* SiO2(101) (α-cristobalite, 4.9 Cl nm⁻²), surface Cl atom (bonded to Si; level with the surface's top heavy atom; one of 4 alike): PBEsol ΔSCF on r2SCAN+rVV10 geometries (remark: its lab check passed, but had no case like this) Cl 2p3/2 core ionization energy (vacuum-level reference, calibrated using one measured peak) 205.90 eV
* an O vacancy in amorphous Ga2O3, 180-atom sample no. 2: r2SCAN + transition-state theory (remark: a learned potential made the glass; not checked against measurements) trap-limited defect diffusivity at 100 °C as log10(D in cm²/s), EF at the CBM, trapping in charge state 0 -26.6, trap-limited defect diffusivity at 200 °C as log10(D in cm²/s), EF at the CBM, trapping in charge state 0 -21.2, trap-limited defect diffusivity at 300 °C as log10(D in cm²/s), EF at the CBM, trapping in charge state 0 -17.8, trap-limited defect diffusivity at 400 °C as log10(D in cm²/s), EF at the CBM, trapping in charge state 0 -15.5
* amorphous In-Ga-O with In:Ga = 3:1, Ga atom (with a share of the trapped electrons; neighbours O at 1.94 and 1.94 Å; H at 1.76 Å; nearest metal In at 2.77 Å; 1.76 Å from the defect) at an O vacancy holding one H (charge -1; as H on metal; the missing O was bonded to 3 In and 1 Ga; nearest metals In at 2.1 Å, Ga at 2.2 Å, In at 2.5 Å, In at 2.7 Å and In at 3.7 Å): HSE06 ΔSCF on r2SCAN geometries (remark: not checked against measurements; a learned potential made the glass; it may ionize in a larger cell; metals trap two of the electrons, and in HSE06 such forms are almost never as stable as charge +1; without the cell's charged background, about 0.2 eV higher per unit of positive charge) Ga 2p core-level binding energy shift relative to the Ga average in the defect-free film -0.63 eV
* polar orthorhombic HfO2 (space group 29) with cation-site Co at 6.25% and compensating O vacancies on 3.12% of the O sublattice, cell and ions relaxed to zero stress, single Hf30Co2O62 SQS cell, single-domain state, 1 along the long axis, 3 along P measured from the fluorite phase: r2SCAN (remark: not checked against measurements) piezo coefficient d33 -1.0 pm/V, piezo coefficient d31 -3.8 pm/V, piezo coefficient d32 -2.2 pm/V, piezo coefficient d15 -3.7 pm/V, piezo coefficient d24 6.0 pm/V, d33,f with in-plane substrate clamping, along c -2.73 pm/V